DFT results

We ran RPBE on Al_Co at the Σ3 (112)[1-10] STGB in fluorite-structured CoSi2 (one impurity atom per 1.04 nm²) (remark: not checked against measurements) and found that its segregation energy from a substitutional site in bulk CoSi2 (negative if bound) (most stable site) is -0.56 eV.